Calculated properties

compound	method	remark	energy barrier for passing through the monolayer from the landing site [eV]
Zr adatom on free-standing 1H-MoS2 monolayer with a MoS_6 vacancy, one Mo removed with all six nearest S	HSE06+rVV10 on r2SCAN+rVV10 geometries	not checked against measurements; the saddle is unconfirmed; may not be converged; the empty opening is metastable; leaving the opening costs more	0.23